First-principles data

[hybrid DFT (HSE06)] low quartz (silicon(IV) oxide), (Sn_{Si} + Na_{i}) complex, in its lowest form at each charge (remark: not checked against measurements): defect relaxation volume in charge state +1 at E_F = E_VBM = 25.3 Å3, defect relaxation volume in charge state +1 at E_F = E_CBM = 42.1 Å3, change in formation energy per unit tensile biaxial strain in the (001) plane for charge state +1 with the Fermi level at the valence band maximum = -99 meV/%, strain sensitivity of the defect formation energy under [100] uniaxial tensile stress, signed minimum over orientations (q = +1, Fermi level at VBM) = -75 meV/%, maximum strain derivative of the defect formation energy over orientations, uniaxial tension along [100], charge state +1, Fermi level at the VBM = 7 meV/%
[hybrid DFT (HSE06)] wurtzite AlN in P63mc, Li on Al's site next to Mg on Al's site, in its lowest form at each charge (remark: the spin is unsure; not checked against measurements): relaxation volume in charge state 0 = 9.3 Å3, rate of change of formation energy with (001) in-plane biaxial tensile strain at charge 0 = -242 meV/%, strain derivative of the defect formation energy for uniaxial stress along [100] (tensile strain positive), charge state 0, minimum over defect orientations = -86 meV/%, strain derivative of the defect formation energy for uniaxial stress along [100] (tensile strain positive), charge state 0, maximum over defect orientations = -85 meV/%